Task: estimate the r2SCAN result for F_O in rutile GeO2 (space group P4_2/mnm) (charge +1, atom: Ge with 5 O at 1.81 to 1.88 Å and 1 F at 2.02 Å, 2.0 Å from the defect).
Answer: ground-state partial charge on germanium from Bader analysis 2.59 e and shift in the QTAIM atomic charge of Ge from its value in the defect-free crystal 0.01 e

Q: What does r²SCAN on r²SCAN+rVV10 geometries give for a surface Ge atom (bonded to 3 Ge, and to Cl of the adsorbate; 0.5 Å below the adsorbate-free surface's top heavy atom) beside reacted SiHCl3 (split into Cl2HSi (on Ge) and Cl (on Ge)) on bare Ge(100), with buckled dimers (p(2×2)) (coverage 0.78 per nm²) (remark: other products may be lower)?
A: The Bader effective charge of germanium in the ground state is 0.44 e and the Bader charge on Ge in the core-hole state, including the charge of the hole is 0.18 e.

Q: What does r²SCAN (VASP) give for substitutional Ge on the Ga sublattice at an anti-phase boundary on (110) in GaSb (space group F-43m) (q = +1)?
A: The net atomic charge of Ge from Bader analysis, site nearest the fault plane is 0.0 e, the distance from Ge on the site closest to the fault plane to its nearest Ga neighbor is 2.495 Å, the off-site shift Δr(Ge) at the site closest to the fault is 0.00 Å, the Q_Bader(Ge), far from the fault is 0.0 e, the minimum Ge–Sb distance far from the fault plane is 2.676 Å and the off-center displacement of Ge far from the fault is 0.01 Å.

Task: estimate the r2SCAN result for Ge solute atom at an In lattice site, coherent TB on (111), in InAs (space group F-43m) (rotation-type twin, total supercell charge +1).
Answer: net atomic charge of Ge from Bader analysis, site nearest the fault plane 0.54 e, shortest interatomic distance from Ge at the site adjacent to the fault plane (closest site) 2.494 Å, Q_Bader(Ge), far from the fault 0.54 e and nearest-neighbor distance of Ge far from the fault 2.491 Å

Task: estimate the r2SCAN result for the Ge_Si–C_Si center in α-quartz SiO2 (space group P3_221) (charge 0, atom: Ge with 4 O at 1.74 to 1.77 Å, part of the defect).
Answer: ground-state partial charge on germanium from Bader analysis 2.57 e

Task: estimate the r²SCAN (VASP) result for Ge on Sb's site at the intrinsic stacking fault on (111) in AlSb (space group F-43m) (charge -1).
Answer: net atomic charge of Ge from Bader analysis, site nearest the fault plane -2.1 e, distance from Ge on the site closest to the fault plane to its nearest Al neighbor 2.476 Å, off-site shift Δr(Ge) at the site closest to the fault 0.00 Å, Q_Bader(Ge), far from the fault -2.1 e, minimum Ge–Al distance far from the fault plane 2.473 Å and off-center displacement of Ge far from the fault 0.00 Å

Task: estimate the r2SCAN result for Ge migration by the interstitial mechanism in TiSi2 (space group Fddd) (axes a < b < c).
Answer: germanium Bader net charge in the minimum-energy state -0.62 e, μ(Ge) in the lowest-energy state 0.0 μ_B, defect relaxation volume in the ground state 20.3 Å3, d_min(Ge-Si) in the lowest-energy configuration 2.55 Å and d_min(Ge-Ti) in the lowest-energy configuration 2.58 Å

Task: estimate the r2SCAN result for the P_Si–Ge_Si center in β-Si3N4 (charge +1, atom: Ge with 4 N at 1.81 to 1.88 Å, part of the defect).
Answer: ground-state partial charge on germanium from Bader analysis 2.19 e

Task: estimate the r2SCAN result for Ge diffusion via vacancies in RuAl (space group Pm-3m) (substitutional on the Al site, paired with V_Al) (remark: a structure wasn't relaxed in its final electronic state).
Answer: germanium Bader net charge in the minimum-energy state 0.16 e, μ(Ge) in the lowest-energy state 0.0 μ_B, defect relaxation volume in the ground state -0.8 Å3, d_min(Ge-Ru) in the lowest-energy configuration 2.54 Å and d_min(Ge-Al) in the lowest-energy configuration 3.01 Å

Q: What does r2SCAN give for cleavage fracture on a (111) plane decorated with Ge_Al substitutional defects in Al (space group Fm-3m) (Ge in the uncleaved crystal, Ge areal density 3.63 nm⁻², i.e. 1 per 4 primitive 2D cells, uncharged cell, interlayer spacing 2.30 Å at the cut)?
A: The Bader charge on Ge is -1.37 e, the minimum Ge-Al distance is 2.82 Å and the expansion perpendicular to the sheet is 0.00 Å.

Q: What does r2SCAN give for the O_i–Ge_Zr center in m-ZrO2 (charge +2, on the O site with 3 Zr at 2.05 to 2.16 Å, atom: Ge with 5 O at 1.81 to 2.00 Å, part of the defect)?
A: The ground-state partial charge on germanium from Bader analysis is 2.46 e.

Task: estimate the r²SCAN (VASP) result for Ge solute atom at an Ga lattice site, coherent TB on (111), in GaAs (space group F-43m) (rotation-type twin, total supercell charge +1).
Answer: net atomic charge of Ge from Bader analysis, site nearest the fault plane 0.5 e, distance from Ge on the site closest to the fault plane to its nearest As neighbor 2.463 Å, off-site shift Δr(Ge) at the site closest to the fault 0.00 Å, Q_Bader(Ge), far from the fault 0.5 e, minimum Ge–As distance far from the fault plane 2.461 Å and off-center displacement of Ge far from the fault 0.01 Å

Q: What does r2SCAN give for C on O's site next to Ge on In's site in bixbyite In2O3 (space group Ia-3) (charge +3, on the In site with 6 O at 2.13 to 2.23 Å, atom: Ge with 2 O at 1.89 to 1.91 Å and 1 C at 1.96 Å, part of the defect)?
A: The ground-state partial charge on germanium from Bader analysis is 1.22 e.

Q: What does r2SCAN give for the H_i–V_Si center in zinc-blende Si0.5Ge0.5 (space group F-43m) (an ordered alloy, charge -3, atom: Ge with 1 H at 1.54 Å and 3 Si at 2.38 to 2.39 Å, 1.5 Å from the defect) (remark: leaves out electrons in basins with no nucleus)?
A: The ground-state partial charge on germanium from Bader analysis is -0.03 e and the shift in the QTAIM atomic charge of Ge from its value in the defect-free crystal is 0.32 e.

Q: What does r2SCAN give for Ge_Si in NiSi (space group Pnma)?
A: The Bader charge on Ge is 0.21 e, the local magnetic moment on Ge is 0.0 μ_B, the relaxation volume is 2.8 Å3, the minimum Ge-Ni distance is 2.31 Å and the minimum Ge-Si distance is 2.69 Å.

Q: What does r2SCAN give for the Ge_Al–C_Al center in sapphire (Al2O3) (charge +2, atom: Ge with 6 O at 1.87 to 1.93 Å, part of the defect)?
A: The ground-state partial charge on germanium from Bader analysis is 2.56 e.

Q: What does r²SCAN on r²SCAN+rVV10 geometries give for a Ge atom (bonded to 4 Br) of gaseous germanium tetrabromide (GeBr4) (isolated molecule)?
A: The Bader effective charge of germanium in the ground state is 1.50 e and the Bader charge on Ge in the core-hole state, including the charge of the hole is 1.32 e.

Q: What does r2SCAN give for substitutional Ge solute on the N site at the (0001) growth fault (I1) in AlN (space group P6_3mc) (q = -1)?
A: The net atomic charge of Ge from Bader analysis, site nearest the fault plane is -2.82 e, the shortest interatomic distance from Ge at the site adjacent to the fault plane (closest site) is 2.203 Å, the Q_Bader(Ge), far from the fault is -2.83 e and the nearest-neighbor distance of Ge far from the fault is 2.197 Å.

Task: estimate the r²SCAN on r²SCAN+rVV10 geometries result for a Ge atom (in Ge2H5; bonded to 3 H and Ge) of reacted Ge2H6 (split into Ge2H5 (on Cu) and H (on Cu)) on bare Cu(111) (coverage 1.14 per nm²) (remark: other products may be lower).
Answer: Bader effective charge of germanium in the ground state 0.90 e, Bader charge on Ge in the core-hole state, including the charge of the hole 0.71 e and ΔN_Bader of the adsorbate (core-hole state minus ground state, overestimates charge transfer) 0.67

Q: What does r2SCAN give for cleavage through a sheet of Ge on Rh sites in the (111) plane of Rh (space group Fm-3m) (4.0 Ge per nm² or 1 per 4 primitive cells of the plane, neutral cell, cut between atomic planes 2.19 Å apart, with Ge on the relaxed surface after cleaving)?
A: The Bader charge on Ge is 0.35 e, the minimum Ge-Rh distance is 2.671 Å and the height of germanium relative to the outermost substrate atom is 0.06 Å.

Task: estimate the r²SCAN on r²SCAN+rVV10 geometries result for a Ge atom (bonded to 4 O) of gaseous tetramethoxygermane (Ge(OMe)4) (free molecule).
Answer: Bader effective charge of germanium in the ground state 2.44 e and Bader charge on Ge in the core-hole state, including the charge of the hole 2.71 e

Q: What does r2SCAN give for Ge_N at the (111) intrinsic stacking fault in GaN (space group F-43m) (q = -1)?
A: The net atomic charge of Ge from Bader analysis, site nearest the fault plane is -0.82 e, the shortest interatomic distance from Ge at the site adjacent to the fault plane (closest site) is 2.21 Å, the Q_Bader(Ge), far from the fault is -0.77 e and the nearest-neighbor distance of Ge far from the fault is 2.208 Å.

Task: estimate the r2SCAN result for Ge_Al in CuAl2 (space group I4/mcm).
Answer: Bader charge on Ge -0.64 e, local magnetic moment on Ge 0.0 μ_B, relaxation volume 1.4 Å3, minimum Ge-Cu distance 2.57 Å and minimum Ge-Al distance 2.60 Å

Task: estimate the r2SCAN result for Ge migration by the vacancy mechanism in TaC (space group Fm-3m) (on C's site, paired with a vacancy of C).
Answer: Bader charge on Ge at the saddle point -0.84 e, Ge magnetic moment at the saddle point 0.0 μ_B, saddle-point relaxation volume 15.3 Å3, d_min(Ge-Ta) at the TS 2.21 Å and d_min(Ge-C) at the TS 2.74 Å

Task: estimate the r2SCAN result for an Ge atom inserted into amorphous Ti42C17N41 (initially placed in the largest voids and relaxed, averaged over sites) (remark: a learned potential made the glass).
Answer: Bader effective charge of Ge at its stable site, positive for electron loss 0.06 e, Bader atomic volume of Ge in the relaxed resting position 19.2 Å3, on-site magnetic moment of germanium in its relaxed configuration 0.0 μ_B and relaxed NN distance around Ge 2.01 Å

Task: estimate the r2SCAN result for substitutional Ge on the Ta site in amorphous Ta4N5 (mean value over the sites sampled) (remark: a learned potential made the glass).
Answer: Bader charge of Ge 1.04 e, Bader atomic volume of Ge 13.3 Å3, magnetic moment of Ge 0.0 μ_B and nearest-neighbor distance of Ge 1.88 Å

Q: What does r2SCAN give for an Ge atom inserted into amorphous Si3N4 (charge state 0, averaged over cells) (remark: a learned potential made the glass; the guest binds to a flaw of the glass in some cells)?
A: The Bader charge of Ge in the initial state of the migration is 0.63 e, the total magnetization at the starting point of the migration path is 0 μ_B, the distance between Ge and the closest neighboring atom in the initial configuration for migration is 1.93 Å and the elastic strain energy of the glass network at the start of migration is 3.87 eV.

Task: estimate the r2SCAN result for Ge migration by the vacancy mechanism in NiAl (space group Pm-3m) (on Al's site, paired with a vacancy of Al).
Answer: Bader charge on Ge at the saddle point -0.08 e, Ge magnetic moment at the saddle point 0.0 μ_B, saddle-point relaxation volume 0.3 Å3, d_min(Ge-Ni) at the TS 2.41 Å and d_min(Ge-Al) at the TS 2.87 Å